{"compound": "Ruddlesden–Popper Sr3Ti2O7", "space_group": "I4/mmm", "system": "O vacancy", "method": "a hydrogen-like model (on r2SCAN's band mass)", "remark": "a hydrogen-like estimate", "depth of the deepest anion vacancy level from the nearest band edge (HSE06) [eV]": 0.00, "donor level below the CBM (HSE06) [eV]": 0.00}